Q: What does rev-vdW-DF2 give for adsorbed MoBr4 on Mo(110) with preadsorbed CO at 10.7 per nm² (periodic surface cell of 1.12 square nanometres) (remark: it may split as it lands; a ligand has nearly left the adsorbed molecule)?
A: The nearest-neighbour Br_ads–Mo_surf distance is 2.65 Å and the length of the longest Mo-Br bond within the adsorbed species is 3.10 Å.